Simulation summary

- CoCp2 adsorbed on bare RuAl(110), coverage 1.00 × 10¹⁴ cm⁻², molecular state: rev-vdW-DF2 (remark: partly dissociated, with a bond stretched by over 18%; at best metastable, as a reacted form is lower in r2SCAN+rVV10) shortest bond from adsorbate Co to surface Al 2.39 angstrom